wurtzite GaN (P63mc), vacancy of Ga next to interstitial H, charge 0, spin 1, about Cs symmetry, nucleus: Ga with 4 N at 1.88 to 1.99 Å, 3.29 Å from the atom with the most spin, mean of 2 alike by r²SCAN on HSE06 geometries => ⁶⁹Ga quadrupole coupling constant -20.5 MHz, Voronoi spin population of the atom -0.002 electrons
dissociative electron attachment to gas-phase TaCl4I yielding I⁻ and TaCl4 by ωB97M-V//ωB97X-D3(BJ) (remark: not checked against measurements) => thermochemical reaction threshold ΔE(0 K) -1.00 eV
amorphous SiO2 with 4.1 OH per nm², reaction O-[C4H12NSi]* + HfCp(OMe)3 → O-Hf(C5H5)(OMe)2* + [C4H12NSi]OMe (HfCp(OMe)3 = (cyclopentadienyl)trimethoxohafnium) at a full inhibitor layer of bis(dimethylamino)dimethylsilane (bound by SiMe2(NMe2)2 + H* → SiC4H12N* + C2H7N; 2.1 per nm²), 1.45 nm² cell by HSE06-D3(BJ)//r²SCAN+rVV10 (remark: not checked against measurements; one patch of a glass that a learned potential made; the separated products may be too high; the slab has a lower form) => ΔEr for non-interacting reactants going to non-interacting products -0.04 eV
gas-phase dissociative electron attachment e⁻ + HfBr(NMe2)3 → Hf(NMe2)3 + Br⁻ by r²SCAN-D4//ωB97X-D3(BJ) (remark: not checked against measurements) => thermochemical reaction threshold ΔE(0 K) 1.70 eV
amorphous InGaZnO4 with 6.9 OH per nm², reaction O-H* + Si(OEt)4 → O-Si(OEt)3* + EtOH (first ligand exchange), 1.16 nm² cell by HSE06-D3(BJ)//r²SCAN+rVV10 (remark: not checked against measurements; a more strongly bound state lies off this path; one patch of a glass that a learned potential made) => adsorption energy before reaction (negative if bound) -1.33 eV
gaseous GaCl2(NMe2), name: dichloro(dimethylamido)gallium by ωB97M-V//ωB97X-D3(BJ) => N(2p) character of the hole left by vertical ionisation 70 %, H(1s) character of the hole left by vertical ionisation 17 %, root-mean-square radius of the orbital emptied on vertical ionisation 1.6 Å
supported molybdenum cluster of 4 atoms on uncovered CoSi2(111) (Si-Co-Si trilayer-terminated) by r²SCAN+rVV10 (remark: this method missed its lab check; reactions weren't searched for, so a lower one may exist) => energy of the configuration with broken surface bonds relative to the lowest-energy intact one -0.04 eV
Ti2N (P42/mnm), Si migration by the interstitial mechanism by DFT-r2SCAN => m_Si at the TS 0.0 μB, saddle-point relaxation volume 13.1 Å³, d_min(Si-Ti) at the TS 2.21 Å, d_min(Si-N) at the TS 2.60 Å
the gas-phase dissociative ionization e⁻ + ZrCp2Me → ZrCpMe⁺ + Cp + 2 e⁻ by r²SCAN-D4//ωB97X-D3(BJ) (remark: not checked against measurements) => thermochemical reaction threshold ΔE(0 K) 10.24 eV
near-interfacial V_O in an amorphous Al2O3/SiO2 bilayer, both layers amorphous, 2-coordinated site (all Al) in amorphous Al2O3, 5.4 Å away from interface 2 by DFT-HSE06 (remark: one site in one model; a metastable level; this method missed its lab check) => ε(+1/0) − E_VBM, a-Al2O3 3.53 eV, conduction band minimum of amorphous Al2O3 minus the (+1/0) charge transition level 1.91 eV, ε(+1/0) − E_VBM, a-SiO2 4.02 eV, conduction band minimum of amorphous SiO2 minus the (+1/0) charge transition level 3.45 eV
TaC (tantalum carbide) (Fm-3m), vacancy-mediated migration of copper, substitutional on the Ta site, paired with V_Ta by optB86b-vdW on r²SCAN geometries (remark: not checked against measurements) => impurity–vacancy binding energy (positive if attractive) -0.13 eV
the gas-phase dissociative ionization e⁻ + NMe → N + CH3⁺ + 2 e⁻ by ωB97M-V//ωB97X-D3(BJ) (remark: not checked against measurements) => thermochemical reaction threshold ΔE(0 K) 12.97 eV
an isolated pair of neutral In atoms, lowest electronic state found, relative to the separate atoms by scalar-relativistic ωB97M-V (remark: not checked against measurements) => interaction energy at a separation of 2.4 Å -0.323 eV, interaction energy at a separation of 2.6 Å -0.753 eV
CHOH(a) → COH(a) + H(a) on the Mo(111) facet by rev-vdW-DF2 => dTS(C-H), breaking bond 1.39 Å, absolute value of the transition-state imaginary frequency, frozen slab 658 cm-1, net Bader charge on the adsorbate in the activated complex -1.08 e, ZPE difference between transition state and initial state -0.15 eV
adsorbate-free Ir (111) facet, C atom (in C2H5Zn; bonded to 2 H, C and Zn) of reacted ZnEt2 (split into C2H5Zn (on Ir) and C2H5 (on Ir)), 0.98 nm⁻² coverage by r²SCAN ΔSCF on r²SCAN+rVV10 geometries (remark: not checked against measurements; other products may be lower) => core-level C 1s binding-energy shift (relative to C bonded to 2 H, C and Zn in gaseous ZnEt2, after adding the adsorbate-free surface's work function) -1.17 eV, initial-state part of the C 1s shift (relative to C bonded to 2 H, C and Zn in gaseous ZnEt2, after adding the adsorbate-free surface's work function) 1.00 eV, final-state (screening) part of the C 1s shift (relative to C bonded to 2 H, C and Zn in gaseous ZnEt2, after adding the adsorbate-free surface's work function) -2.17 eV
monoclinic hafnium oxide (P21/c), fluorine on the oxygen site paired with hydrogen at an interstitial site, charge 0, at a 3-fold site of O, C1 symmetry, local vibrational mode: the highest of 3 by RPBE at r²SCAN's lattice => harmonic wavenumber 1442 cm-1
H-terminated Si(001)-(2×1) apart from the reaction site, with one subsurface P atom directly below the reaction site, reaction SiH2Cl2(g) → SiH2Cl* + Cl* (dissociative adsorption) at the two atoms of one dimer (bare Si and bare Si), slab model with a 2.36 nm² lateral cell by HSE06-D3(BJ)//r²SCAN+rVV10 (remark: not checked against measurements) => adsorption energy before reaction (negative if bound) -0.47 eV
scission of surface-bound Al(CH3)2Cl2 into surface-bound Al(CH3)Cl2 and CH3 on the Al/Rh termination of RhAl(110) by r²SCAN+rVV10//rev-vdW-DF2 (remark: this method puts whole depositions too far uphill) => reaction energy at infinite separation of the adsorbed species -0.65 eV
the gas-phase dissociation ScOF⁺ → ScF + O⁺ by ωB97M-V//ωB97X-D3(BJ) (remark: not checked against measurements; spin-contaminated) => dissociation energy (T = 0 K) 11.09 eV
one Li adatom on free-standing graphene with a ring vacancy, i.e. six atoms of one hexagon missing by RPBE on r²SCAN+rVV10 geometries (remark: the same calculation in r2SCAN+rVV10 missed its lab check) => depth of the deepest binding site below the free-atom energy (positive if bound) 3.57 eV, energy change from an adatom on the pristine sheet to the most stable site -2.54 eV
CH3CH2CH2CH2(a) → CH3CH2CH2CH(a) + H(a) on the Ru(0001) facet by rev-vdW-DF2 (remark: this method missed its lab check) => activation barrier relative to the adsorbed reactant 0.26 eV
substitutional F at the O site in a-InGaZnO with In:Ga:Zn = 2:2:1, O site, original bond lengths 1.86 Å (Ga), 2.09 Å (In), 2.23 Å (In), Fermi energy at the CBM, relative to ½F2 and ½O2 by DFT-HSE06 (remark: a learned potential made the glass; not checked against measurements; one site in one model) => E_form, charge state +1 -1.06 eV, E_form, charge state -1 0.32 eV
bare RuAl(110), surface Ru atom (bonded to 6 Al and 4 Ru, and to N of the adsorbate; 0.2 Å above the adsorbate-free surface's top heavy atom; one of 2 alike) beside intact adsorbed Zr(NMe2)4, coverage 1.00 per nm² by RPBE ΔSCF on r²SCAN+rVV10 geometries (remark: its lab check passed, but had no case like this; its calibration, in a metal, may not carry over) => binding energy Eb of the ruthenium 3d5/2 level with respect to the Fermi energy after calibration to one experimental line 279.00 eV
bare (110) face of tungsten, reaction AlCl3 → AlCl2* + Cl*, 1.13 nm² of surface per supercell by RPBE//r²SCAN+rVV10 (remark: not checked against measurements) => reaction energy to the adsorbed products relative to the separated reactants (annealed surface) -1.58 eV